Computed values

Nb3ZnC2 in P63/mmc, #194 by r2SCAN => bulk modulus B0 195 GPa
Zr2VAuN in P4/mmm, #123 by r2SCAN => bulk modulus B0 175 GPa
B1 rubidium fluoride by r2SCAN => bulk modulus B0 30 GPa; vs expt.: bulk modulus 26.2 GPa
Mg5Zn in Cm by r2SCAN => bulk modulus B0 43 GPa